First-principles data

Formula; System; Functional; Remark; Result
splitting of surface-bound CH₃OH into surface-bound CH₂OH and H on the ruthenium (0001) surface already carrying 1.3 cyclopentadienyl ligands per square nanometer; slab area 1.59 × 10⁻¹⁴ cm² per cell; r²SCAN+rVV10//rev-vdW-DF2; the same calculation in rev-vdW-DF2 missed its lab check on clean surfaces' barriers; "activation energy (E_a) relative to the adsorbed reactant state 0.68 eV; reverse activation barrier from the separately adsorbed products 1.03 eV"
amorphous Ga-Zn oxide (Ga:Zn = 2:1); "Ga atom (neighbours O at 1.83, 1.87 and 1.89 Å; nearest metal Zn at 2.75 Å; 1.82 Å from the defect) with the most spin in its sphere at an O vacancy (charge +1; the missing O was bonded to 2 Ga and 1 Zn; nearest metals Ga at 1.8 Å, Zn at 1.9 Å, Ga at 2.2 Å, Ga at 2.7 Å and Zn at 3.3 Å)"; LAK on r²SCAN geometries; "not checked against measurements; a learned potential made the glass; the isotropic part lacks core polarization; this form is never the stable one in HSE06"; "isotropic average Tr(A)/3 of the ⁶⁹Ga hyperfine tensor 2276 MHz; smallest-magnitude principal component of the ⁶⁹Ga HFC tensor 2193 MHz; principal ⁶⁹Ga hyperfine coupling constant of intermediate magnitude 2196 MHz; ⁶⁹Ga HFC tensor principal value of greatest magnitude 2437 MHz"